When a substitutional Cd impurity at the Cu site in CuInGe2O6 (#146) (substitution level 1/4) is calculated with PET-OMat-S (machine-learned potential), the substitution energy is -0.9 eV.
We ran DFT (r2SCAN) on a substitutional Ni impurity at the Ge site in Fe3Ge (#221) (substitution level 1/8) and found that its substitution energy is 0.6 eV.
We ran r2SCAN+D3(BJ) on a substitutional As impurity at the Se site (2-fold site) in PtTeSe4 (#12) (substitution level 1/24) (remark: doubtful: it includes the strain energy of another functional's geometry) and found that its substitution energy is 0.1 eV.
We ran DFT-PBEsol on a substitutional Cl impurity at the Se site in Cd2SnS2Se (#156) (substitution level 1/4) (remark: doubtful) and found that its substitution energy is -0.3 eV.
When As substituting for S in MgZn3S4 (P-43m) (1 in 16) is calculated with DFT (LDA) (remark: doubtful: it includes the strain energy of another functional's geometry), the substitution energy is 3.4 eV.
When a substitutional Ba impurity at the Sr site in SrPd4Ag (#216) (substitution level 1/4) is calculated with MS1 (remark: doubtful: it includes the strain energy of another functional's geometry), the substitution energy is 0.6 eV.
When As substituting for P in Cu3PSe4 (I-42m) (1 in 4) is calculated with hybrid DFT (HSE06), the substitution energy is 0.2 eV.
We ran DFT-PBEsol on a substitutional Ga impurity at the Si site in Hf5Si3 (#193) (substitution level 1/12) and found that its substitution energy is 0.8 eV.
We ran DFT (LDA) on Te substituting for S (site 2 of 4) in MgZn3S2Se2 (P3m1) (1 in 12) (remark: doubtful: it includes the strain energy of another functional's geometry) and found that its substitution energy is 1.1 eV.
When Br substituting for S (next to 2 Ca and 4 Sn) in CaSn3S4 (Cmmm) (1 in 16) is calculated with r2SCAN+SOC (remark: doubtful: it includes the strain energy of another functional's geometry), the substitution energy is 0.5 eV.
We ran DFT-PBEsol on a substitutional Ag impurity at the Cu site in TiCuAl (#107) (substitution level 1/9) and found that its substitution energy is 0.5 eV.
We ran optB88-vdW on a substitutional Nb impurity at the Zr site (13-fold site) in Zr6ZnN (#2) (substitution level 1/18) (remark: doubtful: it includes the strain energy of another functional's geometry) and found that its substitution energy is 0.5 eV.